Cu₂CdSnSeTe₃ (Cm), -3% uniaxial deformation along [010] by DFT-r2SCAN -> average volume per atom 28.4 Å3/atom
Cu2InGaO4 (C2/m) by GW (G0W0@HSE06) -> calculated VBM–CBM gap 2.31 eV
RaAl₂Br₆ (R3) by HSE06+D3(BJ) (remark: without LO-TO splitting) -> highest Γ-point phonon frequency 463 cm^-1
Ti₃Co₂IrAl₆ (Cmmm) by rev-vdW-DF2 -> calculated VBM–CBM gap 0.00 eV